Computed values

Ru2Al3 (space group I4/mmm), Os2Al3-type structure, in shear on (010) along [100], other stresses relaxed / r2SCAN (remark: past the first instability in r2SCAN) / distance between the Ru-Al neighbours that the load stretches most (at 24.5% shear strain): 2.806 Å / distance between the Ru-Al neighbours that the load stretches most (at 28% shear strain): 2.854 Å / distance between the Ru-Al neighbours that the load stretches most (at 31.5% shear strain): 2.904 Å / distance between the Ru-Al neighbours that the load stretches most (at 32.4% shear strain): 2.919 Å / distance between the Ru-Al neighbours that the load stretches most (at 33.2% shear strain): 2.931 Å / distance between the Ru-Al neighbours that the load stretches most (at 34.1% shear strain): 2.945 Å